Computed values

Formula; Case; Functional; Remark; Average magnitude of the ⁷¹Ga quadrupole coupling constant C_Q over all Ga atoms [MHz]; ⁷¹Ga QCC C_Q (mean magnitude over the 19 atoms with oxygen coordination number 4) [MHz]; ⁷¹Ga QCC C_Q (mean magnitude over the 5 atoms with oxygen coordination number 5) [MHz]
InGaZnO4 in a low-density amorphous state at 5.53 g/cm³; 24 Ga atoms, defect-free, quenched sample 3; r2SCAN meta-GGA; "such values missed their lab check; a learned potential made the glass"; 16.0; 16.4; 14.6